DFT results

| Crystal | Space group | Theory | Remark | Result |
|---|---|---|---|---|
| AgAlSiS4 | I-4 | DFT-PBEsol | without LO-TO splitting | maximum zone-center phonon frequency (no LO-TO splitting) 507 cm⁻¹ |
| intermetallic LaTi₂Ni | P4/mmm | HISS+SOC | - | theoretical energy gap 0.00 eV |